We ran r²SCAN on SrS<sub>2</sub> (strontium disulfide) (#127) and found that its enthalpy of formation is -1.6 eV per atom. When Cl<sub>3</sub>K<sub>2</sub>Tl (#12) is calculated with r2SCAN+rVV10, the enthalpy of formation is -1.9 eV per atom. When ScCuBe (P-6m2) is calculated with r²SCAN, the enthalpy of formation is -0.1 eV per atom. When SrPd2Ga2 (I4/mmm) is calculated with r²SCAN, the enthalpy of formation is -0.7 eV per atom. We ran r²SCAN on Al<sub>2</sub>O<sub>3</sub> (aluminum(III) oxide) (#36) and found that its enthalpy of formation is -3.3 eV per atom. As measured, Al2O3 (hexagonal, R-3c) has a formation enthalpy of -1675 kJ/mol (298.15 K). When LiMnSb (P63mc) is calculated with r2SCAN+rVV10, the enthalpy of formation is -0.4 eV per atom. We ran r²SCAN on NiO<sub>2</sub>Sr (#63) and found that its enthalpy of formation is -2.1 eV per atom. We ran r²SCAN on AlGeSr (#187) and found that its enthalpy of formation is -0.6 eV per atom. When HO<sub>3</sub>RbSe (#2) is calculated with r²SCAN, the enthalpy of formation is -1.3 eV per atom. We ran r2SCAN+rVV10 on Mg<sub>2</sub>RaS<sub>4</sub>Sr (#8) and found that its enthalpy of formation is -2.0 eV per atom. When Ba<sub>2</sub>Pt (#136) is calculated with rev-vdW-DF2, the enthalpy of formation is -0.7 eV per atom. We ran r²SCAN on AgLaO<sub>6</sub>Ti<sub>2</sub> (#225) and found that its enthalpy of formation is -3.0 eV per atom. When AuBaInSb (#63) is calculated with r2SCAN+rVV10, the enthalpy of formation is -0.8 eV per atom. When CsRbCu2Se2 (P21/m) is calculated with r2SCAN+rVV10, the enthalpy of formation is -0.8 eV per atom. We ran r²SCAN on MgZn2-type BaNa<sub>2</sub> and found that its enthalpy of formation is 0.0 eV per atom. We ran r²SCAN on CuNbZn<sub>6</sub> (#225) and found that its enthalpy of formation is 0.0 eV per atom. We ran r2SCAN+rVV10 on As<sub>2</sub>Cs<sub>2</sub>Pb (#72) and found that its enthalpy of formation is -0.5 eV per atom. When CuZnGaTe3 (C2221) is calculated with HSE, the enthalpy of formation is -0.5 eV per atom. When O<sub>6</sub>Sr<sub>2</sub>TaTc (#225) is calculated with GGA-PBEsol, the enthalpy of formation is -2.6 eV per atom. When BaY2Te4 (Pnma) is calculated with r2SCAN+rVV10, the enthalpy of formation is -1.8 eV per atom. We ran r2SCAN+rVV10 on Br<sub>4</sub>ClCs (#62) and found that its enthalpy of formation is -0.8 eV per atom. When CaPb2PdO6 (Cmmm) is calculated with r²SCAN, the enthalpy of formation is -1.4 eV per atom. We ran GGA-PBE on HfScZr<sub>2</sub> (#187) and found that its enthalpy of formation is 0.0 eV per atom. When HS<sub>2</sub>Ta (#194) is calculated with rev-vdW-DF2, the enthalpy of formation is -0.9 eV per atom.